DFT results

compound, symmetry, case, method, remark, result
ZnGaInO4, No. 10, "complex of substitutional fluorine on the oxygen site and substitutional lithium on the zinc site, cation-ordered structure, lowest-energy configuration for each charge state", DFT-HSE06, not checked against measurements, lowest eigenvalue of the elastic dipole tensor in charge state 0 (positive for lattice expansion) -3.1 eV; intermediate eigenvalue of the elastic dipole tensor in charge state 0 (positive for lattice expansion) -0.4 eV; maximum eigenvalue of the elastic dipole tensor Pij for q = 0 (positive = expansive) -0.1 eV
reaction MoH2Cp2* + O* → MoH2(Cp)* + cyclo[CH(O)CHCHCHCH]* on Mo(321), -, -, harmonic transition-state theory on rev-vdW-DF2, "this method missed its lab check on barriers; only an estimate, as no saddle converged", "log10 of the forward rate constant in s⁻¹ at 200 °C, per site at unit coverages -11.5; log10 of the forward rate constant in s⁻¹ at 300 °C, per site at unit coverages -7.3; log10 of the forward rate constant in s⁻¹ at 400 °C, per site at unit coverages -4.3; log₁₀(k_−1/s⁻¹), reverse step, per site with θ = 1 for each reacting adsorbate, T = 300 °C -4.5"
gaseous CoCp(CO), -, name: carbonyl(cyclopentadienyl)cobalt, ωB97M-V//ωB97X-D3(BJ), a ground state's spin is unsure, adiabatic ionization energy (AIE) 7.19 eV
Ru(0001) (clean surface), -, "reaction Ru(tmm)(CO)3 → Ru(tmm)(CO)2* + CO* (Ru(tmm)(CO)3 = tricarbonyl(trimethylenemethane)ruthenium) at a full inhibitor layer of pyridine (bound by pyridine → pyridine*; 2.5 per nm²), 1.57 nm² of surface per supercell", rev-vdW-DF2//r²SCAN+rVV10, "not checked against measurements; the inhibitors move aside, over an unknown barrier; the top may be a constrained point on the way into the layer", "TS energy relative to separated reactants 0.96 eV; inhibitor-induced shift in transition-state energy (inhibited minus uninhibited surface, each at its best site) 4.30 eV"
alpha-quartz SiO2, P3221, "P on Si's site next to a vacancy of O, charge -1, C1 symmetry", DFT-r2SCAN, -, mean P–O distance (defect P to 2 O neighbours) 1.668 Å; net integrated spin magnetization 0 Bohr magnetons
ligand-exchange pathway from MoOCl4 + Al(C2H5)3 to MoO(C2H5)Cl3 + Al(C2H5)2Cl in the gas phase, -, -, ωB97M-V//ωB97X-D3(BJ), not checked against measurements, enthalpy barrier at 298 K with respect to the free reactants on the singlet potential energy surface -40.0 kJ/mol
"freestanding Ga2O3 membrane with (010) faces and 10 cation layers, taken from the β polymorph (C2/m)", -, "indexing cell 12.2 Å × 3.0 Å × 5.8 Å, H2O uptake of 7 per 69 Å² per side", PBEsol on r²SCAN+rVV10 geometries, not checked against measurements, energy relative to the bulk β (C2/m) phase and free H2O at 0 K -122.8 meV per cation
monoclinic HfO2, No. 14, "substitutional iridium on the hafnium site, lowest-energy configuration for each charge state", DFT-HSE06, not checked against measurements, defect relaxation volume for q = 0 -1.6 Å^3
Al7InN8, No. 8, "substitutional iron on the aluminum site, ordered-alloy cell, site 2a, N coordination number 4, mean interatomic distance to these N atoms 1.91 Å", DD-RSH-CAM, -, minimum Fe–N interatomic distance in charge state +1 1.94 Å; off-centre displacement of the Fe atom at charge +1 0.05 Å; minimum Fe–N interatomic distance in charge state 0 1.96 Å; off-centre displacement of the Fe atom at charge 0 0.01 Å; minimum Fe–N interatomic distance in charge state -1 2.06 Å; off-centre displacement of the Fe atom at charge -1 0.02 Å
amorphous 2:3:1 indium-gallium-zinc oxide, -, "O atom (bonded to 3 In; 3.33 Å from the defect) at an O vacancy holding two H (charge 0; as two H on metals; the missing O was bonded to 2 In, 1 Ga and 1 Zn; nearest metals In at 1.8 Å, Ga at 2.1 Å, Zn at 2.4 Å, In at 2.4 Å and In at 3.4 Å)", LAK on r²SCAN geometries, such values missed their lab check; a learned potential made the glass, ¹⁷O quadrupole coupling constant (C_Q) 3.89 MHz
"clean Si0.25Ge0.75(001)-2×1, strained to the lattice of Si (−3.0%)", -, "reaction AsH3(g) → AsH2* + H* (dissociative adsorption) at the two atoms of one dimer (bare Si and bare Si), 2.36 nm² cell", transition-state theory on rev-vdW-DF2//r²SCAN+rVV10, r2SCAN+rVV10 missed its lab check on barriers; one random arrangement of the alloy, "log10(rate/s⁻¹) per free site from the gas at 1 Torr, 300 °C 3.4; log10(rate/s⁻¹) per free site from the gas at 1 Torr, 400 °C 3.2; log10(rate/s⁻¹) per free site from the gas at 1 Torr, 500 °C 3.1; log k (base 10, s⁻¹) referenced to the adsorbed state, T = 300 °C 8.2; log k (base 10, s⁻¹) referenced to the adsorbed state, T = 400 °C 8.8; log k (base 10, s⁻¹) referenced to the adsorbed state, T = 500 °C 9.3"
non-crystalline Al2O3 with 7.2 surface OH groups per square nanometer, -, "reaction C4H4N* + H2 → pyrrole + H* at a full inhibitor layer of pyrrole (bound by pyrrole + OH* → C4H4N* + H2O; 2.7 per nm²), 10 Pa gas pressure, 1.11 nm² cell", transition-state theory on HSE06-D3(BJ)//r²SCAN+rVV10, r2SCAN+rVV10 missed its lab check on layers' densities and losses; one patch of a glass that a learned potential made; the slab has a lower form, "Arrhenius desorption energy E_des of the gaseous product, T = 250 °C 0.64 eV; base-10 logarithm of the product desorption rate constant in s⁻¹ at 250 °C 10.0"